{"compound": "HfS2 (P-3m1) with Cl on 1.04% of the S sites (3.1×10²⁰ cm⁻³)", "system": "bulk layered crystal, periodic array of neutral dopants, at the undoped r2SCAN+rVV10 lattice, no spin-orbit coupling", "method": "r²SCAN on r²SCAN+rVV10 geometries", "remark": "the same calculation in HSE06 missed its lab check", "calculated band gap change of the undoped host at the same electron concentration in a jellium background [eV]": 0.006, "optical mass m_opt with the donors replaced by host atoms and jellium at the same free-electron count [m₀]": 0.668, "bare plasma energy of the jellium-doped host at the same electron density [eV]": 0.800}
{"compound": "F adsorbed on Si/Ti-terminated TiSi(210)", "system": "axes b < c < a, the most weakly bound atom of an adsorbed layer of 5.1 F atoms/nm² (5 per cell), with the others left on the surface, most stable site", "method": "rev-vdW-DF2", "largest shift in a host atom's position caused by all fluorine atoms in the cell [Å]": 0.41, "substrate distortion energy E_dist per cell from all fluorine atoms combined [eV]": 2.44}
{"compound": "monoclinic hafnium oxide", "space_group": "P2_1/c", "system": "titanium–oxygen complex (Ti_Hf–O_i), charge -1, spin 1/2, about C1 symmetry, nucleus: O with 2 O at 2.03 to 2.30 Å and 3 Hf at 2.12 to 2.32 Å, part of the defect and with the most spin", "method": "PBEsol on HSE06 geometries", "remark": "this charge is never the stable one", "¹⁷O hyperfine coupling (Axx + Ayy + Azz)/3 [MHz]": -37.4, "A_dip(¹⁷O) (A∥ = A_iso + 2A_dip) [MHz]": -82.8, "nuclear quadrupole coupling constant of ¹⁷O [MHz]": -7.00, "Voronoi spin population of the atom [electrons]": 0.522}
{"compound": "layered hexagonal (held flat) Zn0.67Mg0.33O with Ce on 2.08% of the cation sites and compensating vacancies on 2.08% of the cation sites", "system": "stress-free, one quasi-random Zn30Mg16CeO48 cell", "method": "HSE06 on r²SCAN+rVV10 geometries", "remark": "not checked against measurements", "valence band offset relative to the wurtzite phase (anion-aligned) [eV]": 0.12, "conduction band edge position relative to the wurtzite conduction band edge, aligned at the anions [eV]": 0.30}
{"compound": "β-Si3N4(0001) with 6.0 F and 6.0 NH per nm²", "system": "etch step (*N)2SiF2 + COF2(g) → (*N)SiF3 + *N(COF) (COF2 breaking the Si-N back bond; once the site has reacted with 1 HF; the site also has a dative bond to *NH2), 1.50 nm² cell", "method": "r²SCAN+rVV10", "Si-F distance at the transition state (a bond that the reaction forms) [Å]": 2.12, "N-C distance at the transition state (a bond that the reaction forms) [Å]": 1.77, "fluorine–carbon separation in the transition state for the bond that breaks [Å]": 1.55, "silicon–nitrogen separation in the transition state for the bond that breaks [Å]": 1.99, "TS imaginary frequency (lower bound) [cm⁻¹]": 282}
{"compound": "amorphous mixed oxide of indium, gallium and zinc in the atomic proportions 2:3:1", "system": "Ga atom (bonded to 4 O; 2.32 Å from the defect) at interstitial H (charge -1; as a hydroxyl; nearest metals Ga at 2.3 Å, Zn at 2.5 Å, Zn at 2.8 Å, Ga at 2.9 Å and In at 2.9 Å)", "method": "HSE06 on r²SCAN geometries", "remark": "such values missed their lab check; a learned potential made the glass; it may ionize in a larger cell; metals trap two of the electrons, and in HSE06 such forms are almost never as stable as charge +1", "⁷¹Ga QCC (C_Q) [MHz]": 12.0}
{"compound": "hydroxyl-terminated MgO(111) with 13.1 bridging OH groups per square nanometer", "system": "Br atom (no bond to the surface; accepting 3 H bonds from O) of reacted HBr (split into Br (with no bond to the surface) and H (on O)), coverage 1.09 per nm²", "method": "r²SCAN on r²SCAN+rVV10 geometries", "remark": "other products may be lower", "ground-state q_Bader(Br) [e]": -0.76, "net Bader charge of the core-ionized bromine atom, core-hole charge included [e]": 0.07, "Bader electrons gained by the adsorbate upon core-hole creation (overestimates the charge transfer)": 0.17}
{"compound": "cyclo-C(CH2CH3)(SiI)CHCHCHCH adsorption structure on CoSi2(110) with Co/Si surface termination", "method": "rev-vdW-DF2", "remark": "this method missed its lab check", "formation energy (gas-phase reference states: CH4, SiH4, HI, H2) [eV]": 4.58}
{"compound": "the reaction N2O* → NO* + N* on Ru(0001) precovered with 5.9 CH3 per nm²", "system": "1.02 nm² cell", "method": "harmonic transition-state theory on r²SCAN+rVV10//rev-vdW-DF2", "remark": "the same calculation in rev-vdW-DF2 missed its lab check on clean surfaces' barriers", "log10 kf(200 °C) in s⁻¹": 10.3, "log10 kf(300 °C) in s⁻¹": 10.6, "log10 kf(400 °C) in s⁻¹": 10.9, "log10 of the reverse reaction rate per site in s⁻¹ at unit coverages and 300 °C": -7.8, "log10 of the probability of reaction per impinging gas molecule at 300 °C, provided the layer does not block it": 0.0}
{"compound": "(2×2)-O/Ir(111) (¼ ML, fcc hollow) after adsorption of 15.7 F per nm²", "system": "reaction F(g) → F(surface), 1.02 nm² cell", "method": "r²SCAN+rVV10", "remark": "this method missed its lab check; a rebuilt layer, which a real surface needn't reach", "ΔEr averaged over coverage from 0 to this value [eV]": -3.07}
{"compound": "perovskite BaZrO3:Y,Nb (1 Y_Zr + 1 Nb_Zr per 8 f.u.)", "system": "lowest arrangement found, stress-free, space group P4/m, pseudocubic axes a ≤ b ≤ c", "method": "r²SCAN+rVV10", "remark": "this method missed its lab check", "soft TO mode frequency for E ∥ a [cm⁻¹]": 66, "wavenumber of the soft transverse optical phonon polarised along b [cm⁻¹]": 66, "soft TO mode frequency for E ∥ c [cm⁻¹]": 123, "soft-mode share of the a-axis lattice permittivity": 0.75, "fraction of the b-axis ionic permittivity due to the soft mode": 0.75, "fractional soft-mode contribution to ε_ion along c": 0.33}
{"compound": "diffusion of the pair of substitutional S and a vacancy on Sc sites in bulk L12 Al3Sc", "method": "DFT-PBEsol", "remark": "not checked against measurements; a path might leave an antisite behind; may depend on the cell's width", "migration energy [eV]": 2.90}
{"compound": "hydroxylated (101) face of α-cristobalite SiO2 with 4.9 OH nm⁻² present as single silanols", "system": "band of the bend of OH bonded to Hf and Si (mixed with the Si-O stretch of OH bonded to Si; bend of OH bonded to Si; the higher in wavenumber of 2 such; 2 modes per cell) at the reacting site before the step Hf-O-H* + AlMe3 → Hf-O-AlMe2* + CH4 (earlier: HfCl4 binds at O-H and loses Cl as HCl, then H2O replaces the grafted group's Cl with OH, releasing HCl (three times)), 1.6 nm² cell", "method": "r²SCAN+rVV10", "portion of the band attributable to the stated motion [%]": 36}
{"compound": "interstitial H near the interface of amorphous ZrO2 on amorphous Al2O3", "system": "4.7 Å into the amorphous Al2O3 from interface 2, bonded to 1 O at charge +1, bonded to 2 Al at charge -1", "method": "hybrid DFT (HSE06)", "remark": "one site in one model; its depth differs with its charge; this method missed its lab check", "Et − Ev (+1/-1), a-ZrO2 [eV]": 3.87, "trap depth below the conduction band of amorphous ZrO2, +1/-1 transition [eV]": 1.19, "Et − Ev (+1/-1), a-Al2O3 [eV]": 3.63, "trap depth below the conduction band of amorphous Al2O3, +1/-1 transition [eV]": 1.81}
{"compound": "the gas-phase dissociation AlMe2(iPr-amd) → AlMe2 + iPr-amd", "system": "iPr-amd: N,N'-diisopropylacetamidinato", "method": "PBE0-D3(BJ)//ωB97X-D3(BJ)", "remark": "not checked against measurements", "0 K bond dissociation energy [eV]": 5.07}
{"compound": "clean (111) surface of palladium", "system": "C atom (bonded to H and 2 C, and to Pd of the surface; one of 5 alike) of intact adsorbed aniline, coverage 0.95 per nm²", "method": "RPBE ΔSCF on r²SCAN+rVV10 geometries", "remark": "not checked against measurements", "core-level C 1s binding-energy shift (relative to C bonded to H and 2 C in gaseous aniline, a mean over 5 such atoms, after adding the adsorbate-free surface's work function) [eV]": -0.43}
{"compound": "Nb", "space_group": "Im-3m", "system": "cleavage on the (211) plane, cut between atomic planes 1.35 Å apart", "method": "RPBE on rescaled r²SCAN geometries", "remark": "not checked against measurements; may be of another magnetic state", "Griffith work of fracture after relaxation in a 1×1 in-plane cell (both fracture surfaces together) [J m-2]": 4.42, "unrelaxed work of separation (both surfaces combined) [J m-2]": 4.73, "ideal cleavage strength (rigid separation, estimated at the opening where the r2SCAN stress peaks) [GPa]": 24.8}
{"compound": "orthorhombic (Pca2_1) HfO2(111) ferroelectric capacitor with Ru(0001) electrodes at zero bias", "system": "6 cation planes thick, hcp Ru strained to fit the film, abrupt single-domain model, polarization counted from cubic fluorite, with 1/2 F added for each outermost cation at its top interface", "method": "RPBE on r²SCAN+rVV10 geometries", "remark": "not checked against measurements", "ΔΦBn (mean of top and bottom interfaces, up minus down polarization) [eV]": -0.24, "energy difference between the two polarisation directions (upward minus downward) [J m-2]": -0.21}
{"compound": "HfZrO4", "space_group": "P-1", "system": "Mn on Hf's site, an ordered alloy", "method": "r²SCAN with HSE06 band edges", "remark": "the carriers may be the host's own; a charge may not be stable; a further charge may be stable; this method missed its lab check", "highest stable charge state [e]": 2}
{"compound": "interstitial Re in amorphous W2C", "system": "relaxed from the largest voids, mean over sites", "method": "RPBE on r²SCAN geometries", "remark": "the same calculation in r2SCAN missed its lab check; a learned potential made the glass; the glass settled further at some sites; other atoms move most in some hops; single hops understate the barrier to diffusion", "energy barrier of the most facile single hop [eV]": 2.15}
{"compound": "CH3C(O)OOH + GeF2(OH)(GeH3) → CH3COOH + GeF2(OH)(OGeH3) (in water)", "system": "undissociated molecules at 1 mol/L in pure water, no explicit solvent", "method": "LC-ωPBE-D3(BJ)/SMD//B3LYP-D4", "remark": "checked against only a few measurements", "reaction Gibbs energy ΔrG at 25 °C [kJ/mol]": -345.5}
{"compound": "oxygen vacancy near the a-Al2O3/a-SiO2 interface", "system": "5.2 Å into the amorphous Al2O3 from interface 1, total charge 0, reaction: among the atoms of the O vacancy + H2, a step that breaks Al-O, Al-H, Al-H, Al-O, Al-H and Al-O and forms Al-O, Al-O, Al-O and Al-H", "method": "RPBE + transition-state theory with a kT/h prefactor", "remark": "one path at one site in one model; a more direct path may be much lower; more than one step, with one saddle converged; not checked against measurements", "log10 of the zero-point-energy-corrected forward reaction frequency in Hz (s⁻¹) at 125 °C": 0.6, "log10 of the zero-point-energy-corrected forward reaction frequency in Hz (s⁻¹) at 400 °C": 5.8}
{"compound": "clean (111) surface of Rh", "system": "reaction AlMe2(OiPr) → AlMe(OiPr)* + Me* (dissociative adsorption), 0.99 nm² cell", "method": "rev-vdW-DF2//r²SCAN+rVV10", "remark": "not checked against measurements; its electronic state is in doubt; r2SCAN+rVV10's magnetism here may be an artefact", "E(product) − E(separated reactants) [eV]": -2.33, "reaction energy at the most stable site found, from separated reactants to product [eV]": -2.44}
{"compound": "(Y, H)-codoped ZrO2 in the antipolar Pbca structure (6.25% cation and 3.12% anion substitution, respectively)", "system": "stress-free, one quasi-random Zr30Y2O62H2 cell", "method": "HSE06 on r²SCAN+rVV10 geometries", "remark": "not checked against measurements", "total energy relative to the ferroelectric orthorhombic phase (Pca21) [meV per formula unit]": -3.9}